DFT results

compound; space group; case; theory; remark; classical (001) in-plane migration barrier (no ZPE) [eV]; E_m in the (001) plane (incl. r2SCAN ZPE) [eV]
tantalum heminitride (Ta2N); P-31m; interstitial argon diffusion; PBEsol on rescaled r²SCAN geometries; "not checked against measurements; the lowest interstitial has a host atom off its site, which may take a high barrier to reach; in the undisturbed crystal it would dissolve less, bind to vacancies more strongly and perhaps move faster; the small cell strains the saddle, raising its energy"; 0.67; 0.66
Al3Ru2; I4/mmm; interstitial boron diffusion; RPBE on rescaled r²SCAN geometries; not checked against measurements; 1.70; 1.66
niobium diboride (NbB2); P6/mmm; interstitial hydrogen diffusion; RPBE on rescaled r²SCAN geometries; "not checked against measurements; the real crystal is probably full of vacancies, unlike this ideal one"; 0.37; 0.35
Ta4N3; I4/mmm; interstitial carbon diffusion, via a kick-out step in which C replaces a lattice N atom; r²SCAN+rVV10 on rescaled r²SCAN geometries; "not checked against measurements; a lower path may have been missed"; 4.31; 4.28